Within r²SCAN, a Si vacancy near the interface of HfO2/SiO2 on (110)-oriented Si (0.6 Å into the Si from interface 4, the lower (110) face of Si against SiO2, at a site bonded to 1 O + 3 Si) (remark: one site in one model; one charge is only metastable; the defect moves or rebonds away from this site; includes a wider rearrangement of the stack; the same calculation in HSE06 missed its lab check) is found to have a (0/-1) charge transition level above the Si VBM of 1.41 eV. Within TASK, interstitial Si near the interface of Si4O5N2 on Si(001) (1.6 Å into the Si from interface 1, bonded to 1 N + 1 O + 1 Si at charge +2, bonded to 2 Si at charge -1) (remark: one site in one model; one charge is only metastable; the defect moves or rebonds away from this site; its depth differs with its charge; the same calculation in HSE06 missed its lab check) is found to have a (+2/0) charge transition level above the Si VBM of -0.58 eV and a (0/-1) charge transition level above the Si VBM of 1.84 eV. Within r²SCAN, a regular Si-Si bond with added OH near the interface of nitrided SiO2 on Si(001) (1.2 Å into the Si from interface 1) (remark: one site in one model; one charge is only metastable; a lower structure may be missing; the same calculation in HSE06 missed its lab check) is found to have a (+1/-1) charge transition level above the Si VBM of 0.83 eV. a silicon vacancy (V_Si) in the vicinity of the Si(001)-Si3N4 interface (3.8 Å into the Si from interface 1, at a site bonded to 4 Si) was studied in HSE (remark: one site in one model; the defect moves or rebonds away from this site; includes a wider rearrangement of the stack; the carrier is trapped on other atoms nearby; not converged with the cell's size; this method missed its lab check), where its (+2/0) charge transition level above the Si VBM equals 0.11 eV, its trap level depth E_c − E_t for the +2/0 transition, relative to E_c of silicon equals 1.02 eV, its defect level (+2/0) above E_V of a-Si3N4 equals 1.65 eV and its trap level (+2/0) below E_C of a-Si3N4 equals 2.80 eV.